Computed values

- B_1 on Au(111): transition-state theory on RPBE with r2SCAN+rVV10's prefactor (remark: the same calculation in r2SCAN+rVV10 missed its lab check on barriers) per-path rate constant for hopping in the lowest-barrier direction at 25 °C 6.5e+11 s⁻¹